* monoclinic ZrO2, Ta–H defect pair (Ta_Zr–H_i), charge +1, spin 1/2, about C1 symmetry, nucleus: Zr with 7 O at 2.05 to 2.28 Å, 3.43 Å from the atom with the most spin: DD-PBE0 on HSE06 geometries (remark: hardly checked against measurements for such a metal; this charge is never the stable one; the isotropic part is numerically unsure by about 3 MHz; the isotropic part lacks core polarization) isotropic ⁹¹Zr hyperfine coupling a -4.50 MHz
* AlN, Zr–Zr defect pair (ZrAl–ZrAl), charge -1, spin 1/2, about Cs symmetry, nucleus: Zr with 5 N at 2.10 to 2.79 Å, part of the defect, 2.79 Å from the atom with the most spin: r2SCAN on HSE06 geometries (remark: hardly checked against measurements for such a metal; much of the isotropic part may be the PAW potential's error; the isotropic part is numerically unsure by about 3 MHz; the orbital term is left out, and may be large; the isotropic part lacks core polarization; in a test radical the isotropic part was over 25% off the all-electron value) isotropic ⁹¹Zr hyperfine coupling a -25.2 MHz
* ZrHfO4 [Pc], C–N defect pair (CO–NO), polar orthorhombic phase, Hf and Zr in alternate (001) planes, charge 0, spin 1/2, on the O site with 2 Hf and 2 Zr at a mean 2.19 Å and the O site with 2 Hf and 2 Zr at a mean 2.19 Å, about C1 symmetry, nucleus: Zr with 6 O at 2.01 to 2.77 Å, 1 N at 2.17 Å and 1 C at 2.20 Å, 2.2 Å from the atom with the most spin: DD-PBE0 on HSE06 geometries (remark: the isotropic part is numerically unsure by about 3 MHz; the isotropic part lacks core polarization) isotropic ⁹¹Zr hyperfine coupling a 8.56 MHz
* zircon (ZrSiO4), H interstitial (H_i), charge 0, spin 1/2, about C1 symmetry, nucleus: Zr with 8 O at 2.16 to 2.34 Å and 1 H at 2.53 Å, with the most spin: r2SCAN on HSE06 geometries (remark: hardly checked against measurements for such a metal; this charge is never the stable one; much of the isotropic part may be the PAW potential's error; the isotropic part is numerically unsure by about 3 MHz; the orbital term is left out, and may be large; the isotropic part lacks core polarization; in a test radical the isotropic part was over 25% off the all-electron value) isotropic ⁹¹Zr hyperfine coupling a 168 MHz